Computed values

D022 NbAl<sub>3</sub>, Ca dopant on a Nb site (Ca<sub>Nb</sub>), on 1 of 9 sublattice sites; SevenNet-l3i5 (machine-learned potential); substitution energy: 1.7 eV
LiSr<sub>3</sub>IrO<sub>6</sub> [R-3c, no. 167], Ru dopant on an Ir site (Ru<sub>Ir</sub>), on 1 of 4 sublattice sites; DFT (LDA) (remark: doubtful: it includes the strain energy of another functional's geometry); substitution energy: -0.4 eV
Zr<sub>3</sub>AlC<sub>2</sub> MAX phase, Si dopant on a C site (Si<sub>C</sub>), on 1 of 16 sublattice sites; vdW-DF-cx (remark: doubtful: it includes the strain energy of another functional's geometry); substitution energy: 2.7 eV
Ga6AlSb7 [Cm], Pb substituting for Ga (site 2 of 6), 1 in 18; r2SCAN+rVV10 (remark: doubtful); substitution energy: 1.3 eV
Ag<sub>2</sub>In<sub>2</sub>GeO<sub>6</sub> [C2/m, no. 12], N dopant on an O site (N<sub>O</sub>) (4-fold site), on 1 of 18 sublattice sites; SevenNet-0 (machine-learned potential); substitution energy: 3.5 eV
Sc<sub>4</sub>AsSe<sub>3</sub> [I4/mmm, no. 139], P dopant on an As site (P<sub>As</sub>), on 1 of 4 sublattice sites; DFT-PBEsol; substitution energy: -0.4 eV
Cs<sub>3</sub>Bi<sub>2</sub>Cl<sub>9</sub> [P321, no. 150], Sb dopant on a Bi site (Sb<sub>Bi</sub>), on 1 of 4 sublattice sites; DFT-HSE06; substitution energy: 0.5 eV
Ba<sub>3</sub>V<sub>2</sub>O<sub>8</sub> [R-3m, no. 166], Al dopant on a vanadium site (Al<sub>V</sub>), on 1 of 4 sublattice sites; DFT-PBEsol (remark: doubtful: two programs disagree under PBEsol); substitution energy: 5.1 eV
Cu<sub>2</sub>HgGeSe<sub>2</sub>Te<sub>2</sub> [C2, no. 5], I dopant on a Te site (I<sub>Te</sub>), on 1 of 8 sublattice sites; MACE-MPA-0 (machine-learned potential); substitution energy: 0.1 eV
W<sub>4</sub>Mo [I4/m, no. 87], Pb dopant on a Mo site (Pb<sub>Mo</sub>), on 1 of 5 sublattice sites; DFT-HSE06 (remark: doubtful: it includes the strain energy of another functional's geometry); substitution energy: 3.4 eV
Y2ScAlN4 [C2/m], La substituting for Y, 1 in 8; DFT-r2SCAN (remark: doubtful: the cells may differ in a second way, such as a distortion that only some of them made, so their differences needn't come from the stated change); substitution energy: 1.6 eV
SrSnGe [P3m1], Bi substituting for Sn, 1 in 9; DFT-r2SCAN (remark: doubtful); substitution energy: 0.6 eV
wurtzite-derived ZnSiN<sub>2</sub>, Nb dopant on a Si site (Nb<sub>Si</sub>), on 1 of 8 sublattice sites; DFT-HSE06; substitution energy: 2.7 eV
double perovskite Ba<sub>2</sub>ZnReO<sub>6</sub>, Sr dopant on a Ba site (Sr<sub>Ba</sub>), on 1 of 8 sublattice sites; DFT-r2SCAN; substitution energy: 0.1 eV
Zr<sub>3</sub>FeN [Cmcm, no. 63], Ga dopant on a Fe site (Ga<sub>Fe</sub>), on 1 of 6 sublattice sites; DFT (LDA) (remark: doubtful: it includes the strain energy of another functional's geometry); substitution energy: -0.7 eV
RuWO<sub>5</sub> [Amm2, no. 38], S dopant on an O site (S<sub>O</sub>) (next to 2 Ru and 1 W), on 1 of 20 sublattice sites; AM05 (remark: doubtful: it includes the strain energy of another functional's geometry); substitution energy: 2.9 eV